First-principles data

- SiH$_3$ elimination from gaseous Ge(SiH$_3$)$_3$⁺ yielding Ge(SiH$_3$)$_2$⁺: ωB97M-V//ωB97X-D3(BJ) (remark: not checked against measurements) dissociation energy at 0 K 3.04 eV
- reaction OsS$_2$⁺(g) → OsS⁺(g) + S(g): ωB97M-V//ωB97X-D3(BJ) (remark: not checked against measurements; a ground state's spin is unsure) dissociation energy at 0 K 4.41 eV
- loss of Br⁻ from gaseous ReO$_2$Br⁻ to give ReO$_2$: ωB97M-V//ωB97X-D3(BJ) (remark: not checked against measurements) dissociation energy at 0 K 3.43 eV
- SH elimination from gaseous In(SH)$_3$⁺ yielding In(SH)$_2$⁺: ωB97M-V//ωB97X-D3(BJ) (remark: not checked against measurements) dissociation energy at 0 K 1.00 eV
- gas-phase dissociation ZnH(iPr)⁺ → ZnH + iPr⁺: ωB97M-V//ωB97X-D3(BJ) (remark: not checked against measurements; unsure, as CCSD(T) disagrees) dissociation energy at 0 K 1.58 eV
- the gas-phase dissociation SiCl4(PMe3)⁺ (in loosely held pieces) → SiCl4 + PMe3⁺: ωB97M-V//ωB97X-D3(BJ) (remark: not checked against measurements) dissociation energy at 0 K 0.34 eV
- gas-phase dissociation TiMeF2⁺ → TiF2 + CH3⁺: ωB97M-V//ωB97X-D3(BJ) (remark: not checked against measurements) dissociation energy at 0 K 4.08 eV
- gas-phase dissociation AlMe(NHtBu)⁺ → AlMe⁺ + NHtBu: ωB97M-V//ωB97X-D3(BJ) (remark: not checked against measurements) dissociation energy at 0 K 4.61 eV
- the gas-phase dissociation SeCl(SMe)⁻ → SeCl + SMe⁻: ωB97M-V//ωB97X-D3(BJ) (remark: not checked against measurements) dissociation energy at 0 K 2.26 eV
- gas-phase dissociation WOF4(NHMe2)⁺ (in loosely held pieces) → WOF4 + HNMe2⁺: ωB97M-V//ωB97X-D3(BJ) (remark: not checked against measurements) dissociation energy at 0 K 0.33 eV
- unimolecular decomposition SiOI$_2$⁻ → I + SiOI⁻ in vacuum: ωB97M-V//ωB97X-D3(BJ) (remark: not checked against measurements) dissociation energy at 0 K 1.36 eV
- gas-phase dissociation Nb(NMe2)2⁻ → Nb(NMe2) + NMe2⁻: ωB97M-V//ωB97X-D3(BJ) (remark: not checked against measurements) dissociation energy at 0 K 3.43 eV
- gas-phase dissociation Ru(CO)4(CNMe)⁻ (in loosely held pieces) → Ru(CO)4 + CNMe⁻ (as loosely held pieces), CNMe: methyl isocyanide: ωB97M-V//ωB97X-D3(BJ) (remark: not checked against measurements) dissociation energy at 0 K 2.34 eV
- the gas-phase dissociation CFBrI⁻ → CFI + Br⁻: ωB97M-V//ωB97X-D3(BJ) (remark: not checked against measurements) dissociation energy at 0 K 1.15 eV
- splitting of gaseous OsI⁻ into a neutral osmium atom and a singly charged iodine anion: ωB97M-V//ωB97X-D3(BJ) (remark: not checked against measurements; includes a large, rough spin-orbit shift) dissociation energy at 0 K 1.18 eV
- unimolecular decomposition SiFBrI$_2$⁻ → F + SiBrI$_2$⁻ in vacuum: ωB97M-V//ωB97X-D3(BJ) (remark: not checked against measurements) dissociation energy at 0 K 4.47 eV
- gas-phase dissociation PbH2⁺ (in loosely held pieces) → PbH + H⁺: ωB97M-V//ωB97X-D3(BJ) (remark: not checked against measurements) dissociation energy at 0 K 8.90 eV
- gas-phase dissociation RhCp(CO)(PMe3)⁺ → Rh(CO)(PMe3) + Cp⁺: ωB97M-V//ωB97X-D3(BJ) (remark: not checked against measurements) dissociation energy at 0 K 5.63 eV
- the gas-phase dissociation NiCp(OH)⁻ → NiCp⁻ + OH: ωB97M-V//ωB97X-D3(BJ) (remark: not checked against measurements; the double hybrid and the other functionals disagree; a ground state's spin is unsure) dissociation energy at 0 K 4.39 eV
- the gas-phase dissociation Ir(Me-amd)⁺ → Ir + Me-amd⁺ (rearranged), Me-amd: N,N'-dimethylacetamidinato: ωB97M-V//ωB97X-D3(BJ) (remark: not checked against measurements; includes a large, rough spin-orbit shift) dissociation energy at 0 K 5.10 eV
- gas-phase dissociation Ta(O)Me3⁺ → Ta(O)Me2⁺ + CH3: ωB97M-V//ωB97X-D3(BJ) (remark: not checked against measurements) dissociation energy at 0 K 1.24 eV
- gas-phase dissociation TaEt⁺ (rearranged) → Ta⁺ + C2H5: ωB97M-V//ωB97X-D3(BJ) (remark: not checked against measurements; an atom's spin-orbit lowering may be too small) dissociation energy at 0 K 3.26 eV
- gas-phase dissociation HfF4(thf)⁺ (in loosely held pieces) → HfF4 + THF⁺, thf: tetrahydrofuran: ωB97M-V//ωB97X-D3(BJ) (remark: not checked against measurements) dissociation energy at 0 K 0.26 eV
- OH elimination from gaseous FSO$_3$H⁺ yielding SO$_2$F⁺, parent molecule: fluorosulfonic acid: ωB97M-V//ωB97X-D3(BJ) (remark: not checked against measurements) dissociation energy at 0 K 2.46 eV
- gas-phase dissociation Cu(OH)(Me-amd)⁺ → Cu(OH)⁺ + Me-amd, Me-amd: N,N'-dimethylacetamidinato: ωB97M-V//ωB97X-D3(BJ) (remark: not checked against measurements; a ground state's spin is unsure) dissociation energy at 0 K 4.37 eV
- unimolecular decomposition SiFI$_2$⁻ → I + SiFI⁻ in vacuum: ωB97M-V//ωB97X-D3(BJ) (remark: not checked against measurements) dissociation energy at 0 K 3.35 eV
- the gas-phase dissociation MoCl2(OMe)⁺ → MoCl2 + OCH3⁺ (rearranged): ωB97M-V//ωB97X-D3(BJ) (remark: not checked against measurements) dissociation energy at 0 K 2.89 eV
- reaction RuO$_2$Cl$_2$⁺(g) → RuOCl$_2$⁺(g) + O(g): ωB97M-V//ωB97X-D3(BJ) (remark: not checked against measurements) dissociation energy at 0 K 2.93 eV
- the gas-phase dissociation BBr3(SMe2)⁺ (in loosely held pieces) → BBr3 + Me2S⁺: ωB97M-V//ωB97X-D3(BJ) (remark: not checked against measurements; DFT may falsely share the charge between the ion's pieces) dissociation energy at 0 K 0.45 eV
- gas-phase dissociation MoO2(NEtMe)⁻ → MoO(NEtMe) + O⁻: ωB97M-V//ωB97X-D3(BJ) (remark: not checked against measurements) dissociation energy at 0 K 6.65 eV
- OH elimination from gaseous GaH(OH)⁺ yielding GaH⁺: ωB97M-V//ωB97X-D3(BJ) (remark: not checked against measurements) dissociation energy at 0 K 4.05 eV
- gas-phase dissociation Ru(chd)(CO)⁺ → Ru(CO)⁺ + chd, chd: 1,3-cyclohexadiene: ωB97M-V//ωB97X-D3(BJ) (remark: not checked against measurements; far from the other functionals) dissociation energy at 0 K 3.28 eV